Computed values

## LiAgTa2O6 (space group R3)
MACE-MPA-0 (machine-learned potential) results
bulk modulus: 112 GPa

## tetragonal Zn2PdAg (space group P4/mmm, #123)
PET-OMAD-S (machine-learned potential) results
remark: doubtful: it relaxed to a cell whose proportions differ from the given one's by over 8%
bulk modulus: 132 GPa